DFT results

Q: What does r2SCAN give for PtNi2Fe (P4/mmm)?
A: The B0 is 220 GPa.

Q: What does r2SCAN give for Ir9Si5 (P-3m1)?
A: The phonon-limited resistivity at 300 K along the most conductive direction (r2SCAN) is 12.89 μΩ-cm, the resistivity anisotropy ρ_max/ρ_min (r2SCAN) is 1.38, the phonon-limited resistivity at 77 K from the Ziman formula (r2SCAN) is 2.44 μΩ-cm, the temperature coefficient of the phonon-limited resistivity at 300 K in r2SCAN is 0.362 % per K, the Drude momentum relaxation time at T = 300 K calculated with r²SCAN is 8.3 fs and the r2SCAN plasma frequency is 6.44 eV.

Task: estimate the r2SCAN result for CuLiTe (F-43m).
Answer: mean atomic volume 20.0 Å³ per atom

Q: What does r2SCANh give for cubic PbZrO3 (Pm-3m)?
A: The calculated smallest direct band-gap energy Eg,dir is 3.52 eV, the calculated band-gap energy (incl. SOC) is 3.11 eV, the crystallographic density Dx is 8.05 g/cm³ and the energy above the convex hull of competing phases is 100 meV atom⁻¹.
In the lab, it shows a density of 7.9826 g/cm³ (cubic perovskite, 520 K, X-ray density from lattice constant).

Q: What does r2SCAN+rVV10 give for GaKTe2 (C2)?
A: The calculated band gap is 1.67 eV.

Task: estimate the r2SCAN+rVV10 result for BeMgC (P4/nmm).
Answer: rigidity modulus 121 GPa and modulus of elasticity 284 GPa

Task: estimate the r2SCAN result for PbCs2Ge (Ibca).
Answer: mean atomic volume 44.0 Å³ per atom

Task: estimate the r2SCAN result for the (111) surface plane of AlNi2Li (Fm-3m).
Answer: specific surface energy 1.68 J/m2

Task: estimate the a photodiode's simulation (drift-diffusion, with HSE06's gap and AMSET on r2SCAN's bands) result for Tl2TaRb5As4 (Pnma).
Answer: bandwidth-efficiency product 0.00 GHz and quantum efficiency η at λ = 630 nm 0.00 %

Q: What does HSE06 give for CuPt-ordered In2AsP (R3m)?
A: The magnetic moment is 0.00 Bohr magnetons per atom.

Q: What does r2SCAN give for RuP4 (P41212)?
A: The rigidity modulus is 113 GPa and the modulus of elasticity is 273 GPa.

Q: What does r2SCAN give for Mn5Zn6Ge3N14 (P1)?
A: The B0 is 166 GPa.

Q: What does r2SCAN give for AlOF (Pmn21)?
A: The B0 is 154 GPa.

Task: estimate the r2SCAN+U result for the (010) surface plane of Cu2La4O9 (Pbcn).
Answer: specific surface energy 0.97 J/m2

Q: What does HSE06 give for V2Mg4O9 (P-3c1)?
A: The calculated band gap is 3.51 eV.

Task: estimate the rev-vdW-DF2 result for SbTe5 (R-3m).
Answer: formation enthalpy 0.02 eV/atom

Q: What does r2SCAN+rVV10 give for LiBF4 (Cmcm)?
A: The crystallographic density Dx is 2.68 g/cm³, the energy above the convex hull of competing phases is -82 meV atom⁻¹ and the crystal binding energy relative to isolated atoms is 5.08 eV/atom.
Experiment gives LiBF4 (P3121) a density of 1.967 g/cm³.

Task: estimate the phonons at Γ and the response to a field (r2SCAN) result for Zn3CdSb8 (C2) (temperature: 900, bands: hse06, carriers: electrons, doping: 19).
Answer: static dielectric constant used in AMSET 13.7 and effective energy of the polar optical phonons 17 meV

Task: estimate the r2SCAN result for CuAg2Au3 (P4/mmm).
Answer: formation enthalpy -0.07 eV/atom

Q: What does r2SCAN give for Ti7Na6O14 (R-3)?
A: The B0 is 122 GPa.

Q: What does r2SCAN give for the (001) surface of TlAuS (Pmma)?
A: The specific surface energy is 0.30 J/m2.

Task: estimate the AMSET without the carriers' screening of phonons (r2SCAN's bands fitted to HSE06's, with spin-orbit coupling) result for cubic perovskite SnBaO3.
Answer: relative contribution of polar optical phonons to hole scattering in the pure crystal at 900 K 98 %, ratio of the maximum p-type power factor along the best axis to the worst-axis power factor at the same carrier concentration (AMSET, 900 K) 1.0, peak thermoelectric power factor (PF) for holes along the most favorable axis calculated with AMSET at 900 K 6.1 μW/(cm K²), AMSET electrical conductivity at 900 K for a hole concentration of 10¹⁹ cm⁻³ 1 S/cm and hole drift mobility μ computed using AMSET at a carrier density of 10¹⁹ cm⁻³ and 900 K 1 cm²/(V s)

Q: What does phonons at Γ and the response to a field (r2SCAN+rVV10) give for SbAsTe3 (C2/m)?
A: The static dielectric constant used in AMSET is 98.1 and the effective energy of the polar optical phonons is 15 meV.

Q: What does r2SCAN+rVV10 give for Pr2OCl3 (C2/m)?
A: The crystallographic density Dx is 4.57 g/cm³ and the energy above the convex hull of competing phases is 24 meV atom⁻¹.

Q: What does phonons alone in r2SCAN, at 300 K give for Al2Sr3Ge2 (Immm)?
A: The r2SCAN electron mean free path at 300 K is 7.7 nm.

Q: What does Ziman's formula (on r2SCAN's electron-phonon coupling, with PBEsol's spin-orbit correction) give for SnHf3N (Cmcm) (spin-orbit: if heavy)?
A: The d ln ρe-ph/dT at T = 300 K (r2SCAN, SOC-corrected where applicable) is 0.361 % per K.

Q: What does r2SCAN give for Mo4W4V (Fmmm)?
A: The mean atomic volume is 15.5 Å³ per atom.

Q: What does HSE06 give for Au2ZnSiTe4 (I-4)?
A: The calculated band gap is 0.62 eV.

Task: estimate the r2SCAN+D4 result for the (0001) surface of PtSe2 (R-3m).
Answer: ionization potential (IP) 5.45 eV

Task: estimate the Boltzmann equation in the hybrid HSE06 result for Li5AgTa2Te8 (I-4m2) (temperature: 300).
Answer: average κL at 300 K (HSE06, BTE) 1.07 W/m·K, lowest directional lattice thermal conductivity at 300 K from the Boltzmann transport equation with HSE06 1.03 W/m·K, max-to-min anisotropy ratio of the phonon thermal conductivity at 300 K from HSE06 BTE calculations 1.14, mean relative phonon linewidth at 300 K (HSE06) 3.8 % and coherence (tunnelling) conductivity normalised to total κL at 300 K (HSE06 + BTE) 6.17 %

Q: What does LDA give for Hg4MgEr3 (Im-3m)?
A: The rigidity modulus is 40 GPa and the modulus of elasticity is 104 GPa.

Task: estimate the r2SCAN result for the (0001) surface of Pb2Ce2N2Se3 (R-3m).
Answer: specific surface energy 0.35 J/m2